Computed values

At the PBE0-D3(BJ)//ωB97X-D3(BJ) level, electron-impact dissociative attachment of Zr(SiCl<sub>3</sub>)Cl<sub>3</sub> gas forming Zr(SiCl<sub>3</sub>)Cl<sub>2</sub> and Cl⁻ (remark: not checked against measurements) shows a thermodynamic energy threshold E<sub>thr</sub> at 0 K of 1.02 eV. According to r2SCAN on r2SCAN+rVV10 geometries, a Cl atom (bonded to W, and to Ni of the surface) of intact adsorbed WOCl4 on NiSi(010) (clean surface, Pnma indexing, b = shortest axis) (coverage 0.89 × 10¹⁴ cm⁻²) (remark: the thin slab distorts; the surface is metastable, as it has a lower form; at best metastable, as a reacted form is lower) has a Cl Bader charge (ground state) of -0.52 e, a final-state partial charge on Cl from Bader analysis, including the charge of the core hole of -0.02 e and a screening electrons gained by the adsorbate with the core hole (Bader count, which overstates charge transfer) of 0.72.